[r2SCAN] P atom at a Σ9 [1-10] asymmetric tilt boundary with (111)/(-1-15) boundary planes in fcc Cu, Cu substitutional site, 1.5 Å off the boundary plane, 1 solute/1.00 nm² (remark: this method missed its lab check): segregation energy from a substitutional site in bulk Cu (negative if bound) = -0.33 eV
[PBEsol] Mo segregated to the coincidence interface between Cu(111) and N-terminated wurtzite AlN(000-1), A = 0.72 nm² per solute, coincidence lattice of 13:9 surface meshes, azimuthal rotation 13.9°, AlN strained by -2.2% and -2.2% (remark: not checked against measurements; an idealized interface, with no sites tried inside the AlN; the cell's two interfaces act on each other across the thin layer): segregation energy from a substitutional site in bulk Cu (negative if bound) (most stable site) = -0.73 eV
[RPBE] Bi at the Cu(111)/3C-SiC(111) coincidence interface with Si-terminated SiC, A = 0.72 nm² per solute, coincidence lattice of 13:9 surface meshes, azimuthal rotation 13.9°, SiC strained by -1.4% and -1.4% (remark: not checked against measurements; an idealized interface, with no sites tried inside the SiC): segregation energy from a substitutional site in bulk Cu (negative if bound) (most stable site) = -0.61 eV
[RPBE] Pt segregant at the O-terminated Cu(111)/SiO2(0001) coincidence interface (SiO2 as α-quartz), A = 0.66 nm² per solute, coincidence lattice of 4:1 surface meshes, azimuthal rotation 0°, SiO2 strained by 2.8% and 2.8% (remark: not checked against measurements; an idealized interface, with no sites tried inside the SiO2): segregation energy from a substitutional site in bulk Cu (negative if bound) (most stable site) = 0.05 eV
[RPBE] Ir at the coincidence interface of Cu(111) with Ru(0001), one solute atom per 0.72 nm², matched at 13:12 surface cells, rotated by 16.1°, Ru strained by -2.7% and -2.7% (remark: not checked against measurements; an idealized interface, with no sites tried inside the Ru): segregation energy from a substitutional site in bulk Cu (negative if bound) (most stable site) = -0.20 eV
[r2SCAN] Ca at the coincidence interface of Cu(111) with β-Si3N4(0001), substituting on the most open Cu site, one solute atom per 0.50 nm², matched at 9:1 surface cells, rotated by 0°, Si3N4 strained by -0.3% and -0.3% (remark: not checked against measurements; an idealized interface, with no sites tried inside the Si3N4; the solute relaxes over 1 Å off that site): segregation energy from a substitutional site in bulk Cu (negative if bound) = -2.10 eV
[r2SCAN] Pt at the Cu(111)/TaN(0001) coincidence interface with N-terminated WC-type TaN, solute in place of Cu, 2.9 Å away from the interface plane, areal density one solute per 0.66 nm², 4:3 cell matching, rotation angle 30°, TaN in-plane strains of -0.6% and -0.6% (remark: not checked against measurements; an idealized interface, with no sites tried inside the TaN): segregation energy from a substitutional site in bulk Cu (negative if bound) = 0.09 eV
[r2SCAN] Ca at the coincidence interface of Cu(111) with N-terminated TiN(111), one solute atom per 0.66 nm², matched at 4:3 surface cells, rotated by 30°, TiN strained by -2.4% and -2.4% (remark: not checked against measurements; an idealized interface, with no sites tried inside the TiN; may depend strongly on the coverage; the two sides sheared, so it depends on the coverage): segregation energy from a substitutional site in bulk Cu (negative if bound) (most stable site) = -1.96 eV